First-principles data

| compound | space group | theory | DOS within ~0.4 eV of EF [states/eV per atom] |
|---|---|---|---|
| Nb3Mo2Ru | #123 | HISS | 0.443 |
| Sn4S3Se3Te2 | P3m1 | LDA | 0.313 |